First-principles data

| Compound | Space group | System | Theory | Result |
|---|---|---|---|---|
| carbon diselenide | P4<sub>2</sub>/mnm | under 3 GPa | HLE17 | conduction-band effective mass 0.96 m0 |
| Ru5Ir | Cmmm | - | PET-OMat-S (machine-learned potential) | min. optical phonon freq. at Γ (imag. as negative) 117.0 cm⁻¹ |